SCAN predicts that NaNO2 [Imm2] (-1% uniaxial strain along [010]) has a CBM effective mass of 2.91 m_e.